Simulation summary

monoclinic hafnium dioxide, barium on the hafnium site neighboring tin on the hafnium site (Ba_Hf–Sn_Hf), charge -1, spin 1/2, about C1 symmetry, nucleus: Hf with 8 O at 2.05 to 2.85 Å, 2.14 Å from the atom with the most spin; r2SCAN on HSE06 geometries (remark: the isotropic part lacks core polarization); isotropic hyperfine coupling constant of ¹⁷⁷Hf: -10.4 MHz; ¹⁷⁷Hf anisotropic hyperfine parameter b (A∥ = a + 2b): -0.54 MHz
wurtzite AlN in P63mc, Hf on Al's site next to Mg on Al's site, charge +1, spin 1/2, about Cs symmetry, nucleus: Hf with 5 N at 2.01 to 2.92 Å, part of the defect, 5.03 Å from the atom with the most spin; hybrid DFT (HSE06) (remark: the isotropic part lacks core polarization); isotropic hyperfine coupling constant of ¹⁷⁷Hf: 4.75 MHz; ¹⁷⁷Hf anisotropic hyperfine parameter b (A∥ = a + 2b): 0.59 MHz